Simulation summary

B interface diffusion at the Cu(111) ∥ TaN(0001) CSL interface (WC-type TaN, Ta termination), periodic interface cell with 4:3 surface cells, 30° between the lattices, TaN strain -0.6% × -0.6%; r²SCAN (remark: this method missed its lab check; an idealized interface); segregation energy from its most stable site in bulk Cu (negative if bound) -1.47 eV